Computed values

transition-state theory on optB88-vdW//r²SCAN+rVV10 gives the reaction HfCl4 → HfCl3* + Cl* at a full inhibitor layer of 2,2,6,6-tetramethyl-3,5-heptanedione (enol) (bound by Hthd → C11H19O2* + ½ H2; 1.9 per nm²) on clean ruthenium (0001) surface (surface cell area 1.57 nm², p = 10 Pa) (remark: not checked against measurements; a higher saddle may lie on the way; other bonds change too; the inhibitors move aside, over an unknown barrier; with estimated vibrations) a log10 of the rate constant of the reverse reaction in s⁻¹ at 250 °C of 5.2 and a base-10 logarithm of the reactive sticking coefficient, 250 °C of 0.0.